First-principles data

Formula, Space group, Case, Functional, Result
La4GeAsTe2, "P2/m, #10", -, BLYP, calculated band gap 0.00 eV
K2AgBr7, "I4/mmm, #139", -, DD-RSH-CAM, calculated smallest direct gap 1.390 eV
NbCo2NiSi5, "P3m1, #156", -, MACE-MPA-0 (machine-learned potential), bulk modulus 175 GPa
YRu4Si6, "I-42m, #121", "ε_[110] = -4.5%, uniaxial", HSE06, density of states within about 0.4 eV of the Fermi level 0.282 states/eV per atom
In4GaAlP6, "Cm, #8", at the lattice parameters of In4GaAlAs6, r²SCAN, calculated smallest direct gap 0.808 eV
Li6TaBiO8, Fmm2, -3% uniaxial strain along [010], PBEsol, "energy relative to the unstrained cell 4.026 meV/atom; uniaxial stress, positive in tension -4.502 GPa"
Ti2VSSe5, "P3m1, #156", -, LDA, calculated band gap 0.00 eV
Cu2ScAlO4, R-3m, -, PBEsol, calculated band gap 1.89 eV